DFT results

Within HISS, a neutral P vacancy in CaP2O4H4 (space group C2/c) (44-atom cell) is found to have a computed gap between filled and empty levels of 3.570 eV, a net spin moment of the cell of 1 μB and a largest spin moment on one atom of 0.131 μB.
Within HSE06, In_Sb^{×} in orthorhombic InGaAsSb (space group I2_12_12_1, no. 24) (32-atom supercell) is found to have a computed gap between filled and empty levels of 0.000 eV.
Within MS1, a neutral In vacancy (site 2 of 2) in InGaAs2 (space group R3) (32-atom cell) is found to have a computed gap between filled and empty levels of 0.000 eV.
A neutral Pd vacancy in tetragonal PdO (space group P42/mmc) (32-atom cell) was studied in PBEsol, where its computed gap between filled and empty levels equals 0.000 eV.